First-principles data

PBEsol predicts that the band of the rock of CH3 bonded to Si (mixed with the motion of the slab's own bonds; the higher in wavenumber of 2 such; 10 modes per cell) on amorphous SiO2 with 4.1 Si-CH3 per nm² (slab model with a cell area of 1.5 nm²) (remark: such values missed their lab check in r2SCAN+rVV10; one small patch, and a learned potential made the glass; less sure, as it couples to atoms that were held) has an ω_harm (intensity-weighted mean) of 786 1/cm.